DFT results

| compound | symmetry | case | theory | remark | lattice relaxation energy in charge state -1, starting from the relaxed structure of charge state 0 [eV] | S (q = -1, from the q = 0 geometry) |
|---|---|---|---|---|---|---|
| monoclinic HfO₂ | #14 | substitutional selenium impurity at the oxygen site, on the O site with 3 Hf neighbours at a mean 2.08 Å, net spin 0 μB at charge 0 and 1 μB at charge -1 | HSE06 hybrid DFT | from an extrapolated curve; such values missed their lab check | 0.71 | 20 |